Computed values

wurtzite-structure GaN containing 25 at.% magnesium and 8.33 at.% tungsten relative to total cations, zero pressure, one Ga32Mg12W4N48 SQS by HSE06 (remark: not checked against measurements) -> open-circuit LA velocity along c, vL^D 7.03 km/s
wurtzite GaN with 8.33% Gd on the cation sublattice, (0001) growth plane, +3% biaxial strain, disorder represented by a single quasi-random Ga44Gd4N48 supercell by PBEsol (remark: not checked against measurements) -> open-circuit LA velocity along c, vL^D 6.92 km/s
wurtzite Al0.75Sc0.25N with 8.33% Y on the cation sublattice, (0001) growth plane, +2% biaxial strain, disorder represented by a single quasi-random Al32Sc12Y4N48 supercell by PBEsol (remark: not checked against measurements) -> open-circuit LA velocity along c, vL^D 8.12 km/s
w-AlN with 12.5% of the cation sites occupied by Mg and 12.5% by Zr (dopants in fully substituted c-axis columns), fully relaxed Al36Mg6Zr6N48 supercell by r²SCAN+rVV10 -> open-circuit LA velocity along c, vL^D 9.51 km/s
wurtzite AlN with 33.3% La on the cation sublattice, (0001) growth plane, -2% biaxial strain, disorder represented by a single quasi-random Al32La16N48 supercell by r2SCAN (remark: not checked against measurements) -> open-circuit LA velocity along c, vL^D 6.95 km/s
Hf-substituted wurtzite Al0.67Sc0.33N (cation-site fraction 18.8%) with compensating cation vacancies (cation-site fraction 6.25%), zero pressure, one Al20Sc16Hf9N48 SQS by HSE06 -> open-circuit LA velocity along c, vL^D 6.64 km/s
wurtzite GaN with Mg on 12.5% of the cation sites and Hf on 12.5% of the cation sites, stress-free, one quasi-random Ga36Mg6Hf6N48 cell by HSE06 (remark: not checked against measurements) -> open-circuit LA velocity along c, vL^D 6.81 km/s
wurtzite-structure GaN containing 16.7 at.% calcium and 16.7 at.% silicon relative to total cations, zero pressure, one Ga32Ca8Si8N48 SQS by r²SCAN+rVV10 (remark: not checked against measurements) -> open-circuit LA velocity along c, vL^D 7.62 km/s